Task: estimate the r2SCAN result for Ag3 Ba1 Si1 (I4mm).
Answer: interband imaginary permittivity ε″ at 0.5 eV 11, interband imaginary permittivity ε″ at 0.75 eV 40, interband imaginary permittivity ε″ at 1 eV 27, interband imaginary permittivity ε″ at 1.25 eV 16, interband imaginary permittivity ε″ at 1.5 eV 18 and interband imaginary permittivity ε″ at 2 eV 20

Q: What does r2SCAN give for Co1 In1 Pa1 S3 (Cmcm)?
A: The Pa 5f orbital occupancy per atom is 1.7, the barycentre of the filled part of the Pa 5f band referenced to the Fermi energy is -1.85 eV, the S 3p orbital occupancy per atom is 4.4 and the barycentre of the filled part of the S 3p band referenced to the Fermi energy is -4.12 eV.